Calculated properties

At the PBEsol level, SnPb3STe3 in Pmm2 shows an energy of formation of -0.37 eV/atom.
At the HSE06 level, WTaMo4 intermetallic in #65 shows an energy of formation of -0.11 eV/atom.
At the PBEsol level, Bi4TeSO12 in #21 shows an energy of formation of -1.25 eV/atom.
According to r²SCAN+rVV10, CdGe2As2 in #166 has an energy of formation of 0.02 eV/atom.